## gaseous Ge(OH)(iPr-amd), name: (N,N'-diisopropylacetamidinato)(hydroxo)germanium
ωB97M-V//ωB97X-D3(BJ) results
change in the cation's energy on relaxing from the neutral's geometry: -0.52 eV

## amorphous In-Ga-Zn oxide (In:Ga:Zn = 10:1:1), O atom (bonded to 3 In; 2.77 Å from the defect) at two interstitial H from a split H2 (charge 0; as one H on metal and a hydroxyl; the metals nearest to either H are In at 1.9 Å, In at 2.0 Å, In at 2.5 Å, In at 2.6 Å and In at 2.7 Å)
HSE06 on r²SCAN geometries results
remark: such values missed their lab check; a learned potential made the glass
quadrupole coupling C_Q of ¹⁷O: 5.28 MHz

## rearranged form of hydroxylated tetragonal SrTiO3(001), SrO-ended, with OH that bridge two Sr and lattice OH, after replacing 3.3 OH per nm² by Br, removal of one surface atom as SrBr2(g), 1.21 nm² cell
r²SCAN+rVV10 results
remark: not checked against measurements; an upper bound
removal energy (at the easiest site found, with any ligands taken from the surface): 4.33 eV

## gas-phase dissociative ionization e⁻ + Fe(dmbd)(CO)3 → Fe(dmbd)(CO)2 + CO⁺ + 2 e⁻, dmbd: 2,3-dimethylbutadiene
r²SCAN-D4//ωB97X-D3(BJ) results
remark: not checked against measurements; the double hybrid and the other functionals disagree; a ground state's spin is unsure
thermochemical threshold energy at 0 K: 16.12 eV